First-principles data

Formula  System  Functional  Remark  Result
Si–Si hydrolysis of Si(SiH₃)₂(OH)-SiH₃ (silicon cluster model, aqueous, H₃PO₄-assisted)  1 M etchant, +3 explicit H2O, direct reaction, no adduct formed  ωB97M-V/SMD//B3LYP-D4  this method missed its lab check; a structure keeps a stray imaginary mode  ΔG of the reactant complex vs. separated reactants (25 °C) 14.6 kJ/mol
reaction CHCHCHCHCH* → CHCHCH* + C₂H₂* on Si-terminated MnP-type RhSi(011) (axes b < a < c)  -  harmonic transition-state theory on r2SCAN+rVV10//rev-vdW-DF2  the same calculation in rev-vdW-DF2 missed its lab check on barriers  log10(k1/s⁻¹), forward step, T = 200 °C -0.6; log10(k1/s⁻¹), forward step, T = 300 °C 1.9; log10(k1/s⁻¹), forward step, T = 400 °C 3.6; log10(k_rev/s⁻¹) at 300 °C, per site at unit coverages 0.1